Q: What does G0W0@ωB97X-D3(BJ)//ωB97X-D3(BJ) give for gaseous NbCl4(OiPr) (name: tetrachloro(isopropoxo)niobium) (remark: not checked against measurements)?
A: The vertical ionization energy from occupied level 1 (counted from the HOMO, degenerate levels as one) is 10.8 eV, the vertical ionization energy from occupied level 2 (counted from the HOMO, degenerate levels as one) is 11.3 eV, the vertical ionization energy from occupied level 3 (counted from the HOMO, degenerate levels as one) is 11.6 eV, the vertical ionization energy from occupied level 4 (counted from the HOMO, degenerate levels as one) is 11.8 eV, the vertical ionization energy from occupied level 5 (counted from the HOMO, degenerate levels as one) is 12.5 eV and the vertical ionization energy from occupied level 6 (counted from the HOMO, degenerate levels as one) is 12.9 eV.

Q: What does DD-r²SCAN give for the F(i)-Si(C) associate in 4H-silicon carbide (P63mc, No. 186) (on the hexagonal site of C, net spin 0 μB at charge +1 and 1 μB at charge 0, in a metastable form at charge +1) (remark: one charge is never the lowest (negative U); one vibration describes it poorly; such values missed their lab check)?
A: The S_HR in charge state +1, from the geometry of charge state 0 is 51, the effective phonon energy ħΩ in charge state +1, along the +1/0 configuration coordinate is 29 meV, the effective phonon energy ħΩ in charge state 0, along the +1/0 configuration coordinate is 42 meV and the PL FWHM (0 K, hole capture, initial charge 0) is 0.29 eV.

Q: What does DFT-HSE06 give for interstitial H in amorphous In-Ga-Sn oxide (In:Ga:Sn = 4:1:1) (mean over sites) (remark: a learned potential made the glass; not checked against measurements; some of its traps are shallow in r2SCAN, and may ionise in a larger cell)?
A: The E(OH beside 2 trapped e⁻) − E(hydride) at charge -1 is -0.64 eV.

Task: estimate the PW6B95-D3(BJ)//ωB97X-D3(BJ) result for the product complex of the gas-phase protolysis Ti(N(CH3)2)4 + HI → Ti(N(CH3)2)3I + HN(CH3)2 (singlet) (remark: not checked against measurements).
Answer: relative enthalpy at 298 K (vs. separated reactants) -140.4 kJ mol⁻¹

Q: What does PBEsol ΔSCF on r²SCAN+rVV10 geometries give for an O atom (bonded to C and Zr; accepting an H bond from O; one of 4 alike) of intact adsorbed Zr(OEt)4 on OH-terminated α-cristobalite SiO2(101) bearing 4.9 single Si–OH groups per square nanometer (coverage 0.61 per nm²) (remark: its lab check passed, but had no case like this)?
A: The O 1s core ionization energy (relative to the vacuum level of the surface with no adsorbate, calibrated using one experimental peak) is 536.62 eV and the ΔE_B(O 1s) relative to the substrate line is -1.33 eV.

Q: What does r²SCAN+rVV10 give for SiHMe3 adsorbed on fluorinated rutile TiO2(110), with 5.2 terminal F and 5.2 bridging F per nm² (coverage 0.87 per nm², intact) (remark: not checked against measurements; depends on the slab's thickness; the surface is metastable, as it has a lower form; at best metastable, as a reacted form is lower in r2SCAN+rVV10)?
A: The adsorption energy (negative if bound) is -0.34 eV.

Task: estimate the DFT-r2SCAN result for an O atom (bonded to 3 In; 3.70 Å from the defect) at an O vacancy holding one H (charge +1; as H on metal; the missing O was bonded to 4 In; nearest metals In at 2.3 Å, In at 2.4 Å, In at 2.5 Å, In at 2.6 Å and In at 3.5 Å) in amorphous In2O3 (remark: not checked against measurements; a learned potential made the glass; without the cell's charged background, about 0.2 eV higher per unit of positive charge; with the core hole its sign may differ).
Answer: O 1s XPS binding energy shift (initial-state approximation) referenced to the mean of all O sites in the defect-free film 0.05 eV and O 1s BE shift (initial state only, same atom, defective minus pristine) 0.06 eV

Q: What does r²SCAN+rVV10 give for a supported Ni_2 cluster on bare c-TaN(100) with a distorted substrate (lowest form found, unreacted with the surface) (remark: this method missed its lab check; the slab's magnetism may be an artefact; a soft, vacancy-free slab, unlike the real crystal)?
A: The average adatom–adatom binding energy per atom of the cluster, isolated-adatom reference (positive = attractive) is 0.38 eV and the E_detach (one atom to an isolated adatom) is 0.76 eV.

Q: What does PBEsol ΔSCF on r²SCAN+rVV10 geometries give for a surface O atom (bonded to Zn, and to Sn of the adsorbate; accepting an H bond from O; 0.5 Å above the adsorbate-free surface's top heavy atom) beside the adsorbed product of the step O-Sn(NMe2)3* + H2O → O-Sn(NMe2)2(OH)* + HNMe2 (earlier: Sn(NMe2)4 binds at O-H and loses NMe2 as HNMe2) on hydroxyl-covered wurtzite-type ZnO(0001) bearing 5.6 bridge-bonded OH groups per square nanometer (coverage 0.92 per nm²) (remark: its lab check passed, but had no case like this; the slab has an unscreened polarization field; the slab's own field lowers the top's lines by roughly 0.2 eV against the substrate's; the product may have lower forms)?
A: The O 1s core ionization energy (relative to the vacuum level of the surface with no adsorbate, calibrated using one experimental peak) is 532.42 eV and the ΔE_B(O 1s) relative to the substrate line is -1.10 eV.

Task: estimate the LAK on r²SCAN geometries result for a Zn atom (bonded to 4 O and 1 H; to 4 O without the defect; 1.78 Å from the defect) at an O vacancy holding one H (charge +1; as H on metal; the missing O was bonded to 1 In and 3 Zn; nearest metals Zn at 1.8 Å, Zn at 2.0 Å, In at 2.4 Å, Zn at 2.5 Å and Zn at 3.0 Å) in a-InZnO (In:Zn = 1:3) (remark: such values missed their lab check; a learned potential made the glass).
Answer: ⁶⁷Zn quadrupolar coupling constant C_Q -10.8 MHz

Q: What does ωB97M-V/SMD//B3LYP-D4 give for the SiF3-C2H5 cluster (modelling a low-k film, as deposited or after a plasma) undergoing H3O⁺-assisted hydrolysis of its Si-C bond in water (3 further explicit waters, etchant at 1 mol/L, associative path) (remark: this method missed its lab check; the change with temperature is unreliable; probably too high, as the hydronium must stay beside the bond)?
A: The Gibbs free energy barrier at 80 °C (largest rise from the reactants or any preceding minimum) is 194.3 kJ mol⁻¹, the log10(k_Eyring/s⁻¹) per bond at 80 °C with 1 mol/L etchant is -15.9, the Gibbs free energy barrier at 160 °C (largest rise from the reactants or any preceding minimum) is 211.7 kJ mol⁻¹ and the log10(k_Eyring/s⁻¹) per bond at 160 °C with 1 mol/L etchant is -12.6.

Q: What does DFT-r2SCAN give for the P(Ge)-Bi(Ge) associate in germanium (at the measured lattice, charge 0, C3v symmetry, atom: the defect's P, with 3 Ge as neighbours)?
A: The largest principal self-force constant with all other atoms frozen is 12.6 eV/Å², the on-site IFC (intermediate axis, other atoms fixed) is 12.6 eV/Å² and the self-force constant along the softest principal axis with the rest of the lattice frozen is 2.95 eV/Å².

Q: What does r²SCAN on r²SCAN+rVV10 geometries give for γ-InSe (R3m) with Si on 3.12% of the In sites (5.3×10²⁰ cm⁻³) (bulk layered crystal, periodic array of neutral dopants, site beside 3 Se and 1 In (in its layer's upper half, along z), at the undoped r2SCAN+rVV10 lattice, site symmetry 3m, no spin-orbit coupling) (remark: not checked against measurements; another form is close in energy, and other methods may prefer it; the sampled k-points may miss some valleys)?
A: The ε_F − ε_c for the undoped host with a jellium background at matched electron concentration is 0.770 eV.

Q: What does DFT-PBEsol give for the band of the antisymmetric Hf-O stretch of O bonded to three Hf (mixed with the antisymmetric Hf-O stretch of O bonded to two Hf; the highest in wavenumber of 3 such; one mode per cell) at the reacting site after the step O-H* + (O)2HfCl2* → (O)3HfCl* + HCl (earlier: HfCl4 binds at O-H and loses Cl as HCl, then the grafted group loses Cl as HCl to another O-H; one surface proton had also moved) on hydroxylated (001) face of monoclinic-phase HfO2 with bridge-bonded OH at an areal density of 7.6 nm⁻² (1.1 nm² cell) (remark: the product may have lower forms)?
A: The average length of the stretching bonds is 2.062 Å.

Task: estimate the DFT-r2SCAN result for a free-standing (01-12) nanofilm (thickness 1.06 nm) of Al3Pt2 (P-3m1, No. 164) (15 atomic layers).
Answer: relaxed d_1,2 (top layer = 1) 0.004 Å, relaxed d_2,3 (top layer = 1) 0.326 Å and relaxed d_3,4 (top layer = 1) 1.733 Å

Q: What does r²SCAN on HSE06 geometries give for Nb on Zr's site next to Sc on Zr's site in monoclinic ZrO2 (P21/c) (charge +1, spin 1/2, about C1 symmetry, nucleus: O with 3 Zr at 2.04 to 2.18 Å, 2.87 Å from the atom with the most spin) (remark: a lower, rearranged state exists; in a test radical the isotropic part was over 25% off the all-electron value)?
A: The Fermi contact hyperfine coupling a_iso of ¹⁷O is -7.12 MHz and the anisotropic ¹⁷O hyperfine coupling constant b (A∥ = a + 2b) is -7.51 MHz.

Q: What does HSE06 on r²SCAN geometries give for AlSb (F-43m) with C on 3.12% of the Sb sites (5.4×10²⁰ cm⁻³) (periodic array of neutral dopants, at the undoped r2SCAN+rVV10 lattice, no spin-orbit coupling) (remark: not checked against measurements)?
A: The impurity potential seen by holes 0.21 eV from E_V at a crystal momentum transfer of 0.51 Å⁻¹ (rms matrix element × V_cell) is 110 eV Å³.

Q: What does DFT-r2SCAN give for a Zn atom (bonded to 4 O at 1.95 to 2.01 Å) in amorphous In-Ga-Zn oxide (In:Ga:Zn = 5:1:6) (defect-free, quenched sample 5) (remark: such values missed their lab check; a learned potential made the glass)?
A: The ⁶⁷Zn quadrupolar coupling constant C_Q is 11.2 MHz and the electric field gradient asymmetry parameter is 0.60.

Task: estimate the HISS result for In on Hf's site near the interface of amorphous HfO2 on amorphous InGaZnO4 (2.1 Å into the amorphous HfO2 from interface 1, at a site bonded to 7 O, Fermi level at the VBM of amorphous InGaZnO4, against tetragonal In and hcp Hf) (remark: one site in one model; a hybrid's energy for a metal is a doubtful reference; not checked against measurements).
Answer: formation energy (q = +1) 5.56 eV, formation energy (q = 0) 8.11 eV and formation energy (q = -1) 9.85 eV

Task: estimate the rev-vdW-DF2 result for SiH2Cl2 adsorbed on Si-terminated CoSi2(111) precovered with 2.7 Me-amd per nm² (1.49 nm² cell, Me-amd: N,N'-dimethylacetamidinate) (remark: the layer has a lower arrangement that the search missed).
Answer: longest Cl–Si bond in the adsorbed species 2.11 Å and d(Si–H) in the adsorbate 1.48 Å

Q: What does DD-PBE0 on HSE06 geometries give for a Co(C) center in carbon (Fd-3m, No. 227) (charge 0, spin 1/2, about C2v symmetry, nucleus: C with 3 C at 1.51 to 1.52 Å and 1 Co at 1.75 Å, 1.75 Å from the atom with the most spin, mean of 2 alike)?
A: The ¹³C isotropic hyperfine parameter a_iso is -15.0 MHz, the ¹³C anisotropic hyperfine parameter b (A∥ = a + 2b) is -1.25 MHz and the Voronoi spin population of the atom is -0.011 electrons.

Task: estimate the HSE06-D3//r²SCAN+rVV10 result for SiH2Cl2 adsorbed on hydroxylated α-Al2O3(0001), with 5.1 terminal OH and 5.1 bridging OH per nm² (coverage 0.73 per nm², intact) (remark: not checked against measurements; at best metastable, as a reacted form is lower in r2SCAN+rVV10).
Answer: adsorption energy (negative if bound) -0.69 eV

Task: estimate the rev-vdW-DF2 result for Mo(C6H6)(CO)3* on NH-precovered Mo(110), 9.1 NH nm⁻² (1.75 nm² cell) (remark: the layer rearranges into a lower form than its reference).
Answer: q_Bader(ads) -2.83 e, ΔWF on adsorption -0.18 eV and highest harmonic wavenumber of the adsorbate 3114 1/cm

Task: estimate the DFT-HSE06 result for the W(Hf)-Mg(Hf) associate in HZO (Pc, No. 7) (polar orthorhombic phase, Hf and Zr in alternate (001) planes, charge +1, spin 1/2, about C1 symmetry, nucleus: Zr with 7 O at 2.02 to 2.28 Å, 2.28 Å from the atom with the most spin).
Answer: C_Q(⁹¹Zr) -34.3 MHz, asymmetry parameter η 0.14, Voronoi spin population of the atom -0.011 electrons, atomic s spin population ρ_s (PAW sphere) -0.002 electrons, atomic p spin population ρ_p (PAW sphere) -0.001 electrons and d-projected spin magnetization within the atom's PAW sphere -0.008 electrons

Q: What does r²SCAN with half a core hole give for an O atom (neighbours Ga at 1.82 Å (which has 4 O), Zn at 1.94 Å (4 O), In at 2.07 Å (5 O)) in InGaZnO4 quenched into the amorphous state at 3 K ps⁻¹ (defect-free, quenched sample 6, 1 eV broadening, energy scale calibrated to ZnO's measured peak) (remark: such values missed their lab check; a learned potential made the glass)?
A: The O K-edge absorption onset at a cross section of 0.25 Mb is 532.30 eV, the spectral centroid E_c of the oxygen K-edge absorption in the range 528 to 548 eV is 538.86 eV, the energy position of peak 1 of 3 in the O K-edge X-ray absorption near-edge structure is 535.4 eV, the O K-edge photoabsorption peak location (no. 2 of 3) is 539.0 eV and the position of the 3rd of 3 oxygen K-edge X-ray absorption peaks is 545.3 eV.

Q: What does B2GP-PLYP-D3(BJ)//ωB97X-D3(BJ) give for the gas-phase dissociative ionization PtF(acac) + e⁻ → PtF + acac⁺ (rearranged) + 2 e⁻ (acac: acetylacetonato) (remark: not checked against measurements)?
A: The minimum energy thermochemically required for the reaction at 0 K is 12.26 eV.

Task: estimate the transition-state theory with Eckart tunneling on PW6B95-D3(BJ)//ωB97X-D3(BJ) result for the gas-phase reaction TaBr3Cl2 + HCl → TaBr2Cl3 + HBr (remark: the same calculation in ωB97M-V missed its lab check on rates).
Answer: log₁₀ of the rate coefficient in cm³ molecule⁻¹ s⁻¹ at 100 °C in the high-pressure limit -15.5, log₁₀ of the rate coefficient in cm³ molecule⁻¹ s⁻¹ at 200 °C in the high-pressure limit -15.0, log₁₀ of the rate coefficient in cm³ molecule⁻¹ s⁻¹ at 300 °C in the high-pressure limit -14.6 and log₁₀ of the rate coefficient in cm³ molecule⁻¹ s⁻¹ at 400 °C in the high-pressure limit -14.3

Task: estimate the rev-vdW-DF2 result for the reaction Ni(CH2CHCH2)(Cp)* → Ni(Cp)* + CH2CHCH2* on Ni/Si-terminated NiSi(111) precovered with 5.2 Cl per nm² (1.16 nm² cell) (remark: the layer rearranges into a higher form than its reference, and a lower one may exist; the search may have missed a lower arrangement of the layer).
Answer: length of the breaking Ni-C bond in the transition state 2.91 Å, imaginary frequency of the transition state (magnitude, rigid slab) 78 1/cm, net QTAIM charge on the adsorbate in the transition state -0.40 e and change in forward activation energy on including zero-point energy -0.01 eV

Q: What does r²SCAN+rVV10 give for the reaction Zn(CH3)2(g) → ZnCH3* + CH3* (dissociative adsorption; ZnCH3 goes to the Sb atom and CH3 to the Ga atom) at two bonded surface atoms (bare Ga and bare Sb) on unpassivated clean GaSb(110) surface (1.58 nm² cell) (remark: not checked against measurements)?
A: The adsorption energy of the reactant before it reacts (negative values mean binding) is -0.70 eV and the reaction energy ΔE, separated reactants → product is -1.20 eV.

Task: estimate the r²SCAN+rVV10 with HSE06 band edges result for an Ag(i) center in alpha-germanium selenide (remark: a lower state may be missing).
Answer: ZPL position for hole capture by a center of charge -1 0.85 eV, structural relaxation energy after a defect of charge -1 captures a hole 0.31 eV and crossing-point barrier for nonradiative multiphonon hole capture by the center in charge state -1 0.23 eV

Task: estimate the r²SCAN+rVV10 result for Pbcn-phase ZrO2 with Ba and Ta substituting 6.25% and 12.5% of the cations, respectively (stress-free, one quasi-random Zr26Ta4Ba2O64 cell).
Answer: average effective coordination number of Ta 5.6, d_mean(Ta), bond length 1.988 Å, average effective coordination number of Zr 5.8, d_mean(Zr), bond length 2.103 Å, average effective coordination number of Ba 7.3 and d_mean(Ba), bond length 2.580 Å

Q: What does r²SCAN+rVV10 give for the etch step *RuO3 + *Cl → RuO3Cl(g) (the Ru is an adatom, and takes Cl from the terrace) on Ru(10-10) with its terrace covered by 6.5 Cl per nm² (0.92 nm² cell) (remark: r2SCAN+rVV10's magnetism here may be an artefact)?
A: The r(Ru-Cl) at the TS, bond formed is 3.09 Å, the Ru-Cl distance at the transition state, a bond that the reaction breaks, shorter of two is 2.44 Å, the Ru-Cl distance at the transition state, a bond that the reaction breaks, longer of two is 3.23 Å and the lower bound on the magnitude of the transition-state imaginary frequency is 69 1/cm.